DFT results

PBEsol gives 1T-platinum ditelluride an average DOS within approximately ±0.4 eV of the Fermi level of 0.399 states/eV per atom.
LAK predicts that Au3 Co1 (Pm-3m) (remark: not the ground state; doubtful) has an average DOS within approximately ±0.4 eV of the Fermi level of 0.364 states/eV per atom and a spin polarisation near the Fermi level of -23.52 %.
PBE predicts that Co1 Fe2 Zn1 (P4/mmm) has an average DOS within approximately ±0.4 eV of the Fermi level of 0.681 states/eV per atom, a spin polarisation near the Fermi level of -51.91 % and a maximum spin magnetic moment on a single atom of 2.591 μ_B.
PBE predicts that Nb1 Ru2 Ti1 (P4/mmm) has an average DOS within approximately ±0.4 eV of the Fermi level of 0.760 states/eV per atom.
vdW-DF-C09 predicts that Sn incorporated on the In sublattice (Sn_In) in Al3 C3 In1 (P-6m2) (1 of 4 replaced) has an average DOS within approximately ±0.4 eV of the Fermi level of 0.276 states/eV per atom.
r2SCAN predicts that Cd1 Cu2 O4 Sn1 (P312) (remark: doubtful) has an average DOS within approximately ±0.4 eV of the Fermi level of 0.142 states/eV per atom.
r2SCAN+SOC gives Zr2Al (I4/mcm) an average DOS within approximately ±0.4 eV of the Fermi level of 1.007 states/eV per atom.
RPBE predicts that C1 Fe3 In1 (Pm-3m) has an average DOS within approximately ±0.4 eV of the Fermi level of 0.942 states/eV per atom, a spin polarisation near the Fermi level of -31.03 % and a maximum spin magnetic moment on a single atom of 1.271 μ_B.
r2SCAN+rVV10 predicts that IrCuAl4 (I422) has an average DOS within approximately ±0.4 eV of the Fermi level of 0.372 states/eV per atom.
r2SCAN gives a neutral Si vacancy defect (Vac_Si) (site 4 of 6) in Si8 Ti3 Zr1 (Cm) (24-atom simulation cell) an average DOS within approximately ±0.4 eV of the Fermi level of 0.313 states/eV per atom.
r2SCAN predicts that Al6 Cu1 Pt1 (P4/mmm) has an average DOS within approximately ±0.4 eV of the Fermi level of 0.348 states/eV per atom.
PBEsol gives Sn incorporated on the Sb sublattice (Sn_Sb) (next to 1 Ga and 3 In) in As1 Ga2 In1 Sb2 (P3m1) (1 of 8 replaced) an average DOS within approximately ±0.4 eV of the Fermi level of 0.121 states/eV per atom.